Simulation summary

Q: What does MACE-MPA-0 (machine-learned potential) give for CGeSiSn (space group Pmm2, No. 25) (remark: doubtful: the cell and its end members may not have kept one structure)?
A: The energy relative to the composition-weighted average of SnSiGe$_2$ and SnSiC$_2$ in their P$\bar{4}$m2 forms is 103.0 meV per atom.